Computed values

| Formula | Space group | System | Method | Result | lab value |
|---|---|---|---|---|---|
| bcc indium | - | - | PBE | a-axis lattice constant 3.810 Å; density ρ 6.897 g/cm^3; average nearest-neighbor distance 3.299 Å; separation of the closest pair of atoms 3.299 Å | In (A6, I4/mmm): density 7.31 g/cm³ (298 K) |
| tetragonal hafnium oxide | - | Ta dopant on a Hf site, 1 in 8 | PBEsol | a-axis lattice constant 3.554 Å; cell parameter along the c axis 5.101 Å; mean dopant–neighbour distance over the 4 closest atoms 2.009 Å; relative change in mean atomic volume -0.447 % | - |
| SnSb2Te4 | - | Fe dopant on a Sn site in a sheet, 1 in 4 | PBEsol | a-axis lattice constant 4.269 Å; distance between the outermost atomic planes 10.93 Å; mean dopant–neighbour distance over the 6 closest atoms 2.802 Å; relative change in area per atom -0.939 % | - |
| cubic perovskite strontium zirconate | - | N dopant on an O site, 4.17% N | PBE | a-axis lattice constant 4.179 Å; mean dopant–neighbour distance over the 2 closest atoms 2.082 Å; relative change in mean atomic volume 0.502 % | - |
| GeBi2Te4 | R-3m | Br dopant on a Te site (3-fold site), 1 in 16 | r2SCAN+rVV10 | a-axis lattice constant 4.364 Å; cell parameter along the c axis 41.46 Å; mean dopant–neighbour distance over the 3 closest atoms 3.100 Å; relative change in mean atomic volume -0.101 % | - |
| Hf2ZrC3 | P-3m1 | - | r2SCAN | a-axis lattice constant 3.298 Å; cell parameter along the c axis 8.078 Å | - |
| MoSeTe | Cm | As substituting for Te (site 4 of 4), 12.5% As | rev-vdW-DF2 | a-axis lattice constant 27.42 Å; lattice parameter b 3.411 Å; cell parameter along the c axis 5.895 Å; mean dopant–neighbour distance over the 3 closest atoms 2.535 Å; relative change in mean atomic volume -2.300 % | - |
| Ge7C | P3m1 | - | PBEsol | a-axis lattice constant 3.829 Å; cell parameter along the c axis 12.68 Å | - |
| molybdenum sulfide selenide | Pm | - | PBE+D3(BJ) | a-axis lattice constant 5.564 Å; lattice parameter b 3.218 Å; cell parameter along the c axis 6.473 Å; density ρ 6.214 g/cm^3; average nearest-neighbor distance 2.440 Å; conventional unit cell angle β 107.4 degrees | - |
| θ-CuGa2 | - | Pt dopant on a Cu site, under -0.75% of biaxial strain in the (001) plane, 25% Pt | PBEsol | a-axis lattice constant 2.788 Å; cell parameter along the c axis 5.850 Å; mean dopant–neighbour distance over the 12 closest atoms 2.679 Å; relative change in mean atomic volume 1.089 % | - |
| mercury telluride | F-43m | - | LDA | a-axis lattice constant 6.431 Å; density ρ 8.196 g/cm^3; average nearest-neighbor distance 2.785 Å; average nearest-neighbor distance around Hg (CN = 4) 2.785 Å | a = 6.463 Å (zincblende, 300 K), density 8.079 g/cm³ (single crystal, 290 K) |
| TiNbMo2 | Imm2 | - | PBE | a-axis lattice constant 3.192 Å; lattice parameter b 4.474 Å; cell parameter along the c axis 9.208 Å; density ρ 8.402 g/cm^3; average nearest-neighbor distance 2.720 Å; separation of the closest pair of atoms 2.688 Å | - |
| CdPbSTe | R3m | Al dopant on a Pb site, 1 in 7 | r2SCAN | a-axis lattice constant 4.286 Å; cell parameter along the c axis 20.38 Å; mean dopant–neighbour distance over the 6 closest atoms 2.788 Å; relative change in mean atomic volume -0.554 % | - |
| Sn2GeZnO4 | Pm | - | r2SCAN+rVV10 | a-axis lattice constant 4.647 Å; lattice parameter b 3.876 Å; cell parameter along the c axis 7.164 Å; density ρ 5.655 g/cm^3; average nearest-neighbor distance 2.027 Å; conventional unit cell angle β 90.28 degrees | - |
| Nb2VCN2 | I4/mmm | - | r2SCAN | a-axis lattice constant 3.061 Å; cell parameter along the c axis 13.33 Å | - |
| Pt3Se2Te4 | Cm | - | PBE | a-axis lattice constant 12.72 Å; lattice parameter b 3.996 Å; cell parameter along the c axis 8.786 Å; density ρ 9.362 g/cm^3; average nearest-neighbor distance 2.641 Å; conventional unit cell angle β 95.24 degrees | - |